Computed values

Ag2HgGeSe2S2 (space group Pc), (110) surface / r2SCAN / E$_{surf}$ 0.21 J/m^2
Al3 Er3 Ge2 Ni1 (space group P$\bar{6}$2m) / r2SCAN / rms group velocity of electrons at the Fermi energy 4.35 10⁵ m/s
ordered Zr$_{0.75}$Ti$_{0.25}$Zn (space group P4/mmm), (104) facet / r2SCAN / E$_{surf}$ 1.89 J/m^2
Bi1 Ir1 O4 (space group C2/c) / r2SCAN / D$_{calc}$ 10.42 g/cm^3 / E$_{hull}$ (compound itself excluded from the hull) 8 meV atom⁻¹ / atomisation energy per atom 4.47 eV/atom / Fermi-level density of states 0.30 per eV per atom
Cu1 Si1 Y1 (space group P6$_3$/mmc) / PBEsol / calculated band gap E$_g$ 0.00 eV
Zr7Co3 (space group P63mc), (10-10) surface / r2SCAN (remark: on (10−10), nearest to Zr) / dissociation barrier of adsorbed H$_2$ (r2SCAN) 0.03 eV / r2SCAN saddle-point energy for H$_2$ dissociation -0.27 eV
Ga4 O8 Ti1 (space group C2/m) / HSE06 / net magnetization 0.00 μ_B/atom
ZrMoAl (space group Amm2), (011) surface / r2SCAN / E$_{surf}$ 2.18 J/m^2
MgCuIn (space group F-43m) / r2SCAN+rVV10 / formation energy from the elements -0.07 eV/atom
Co3 Mn5 (space group Im$\bar{3}$m), (110) facet / r2SCAN / E$_{surf}$ 2.23 J/m^2
Na2AgGdBr6 (space group P21/c) / r2SCAN+rVV10 / average volume per atom 28.3 A^3/atom
In31 P32 Ti1 (space group P$\bar{4}$3m) / r2SCAN / formation energy from the elements -0.38 eV/atom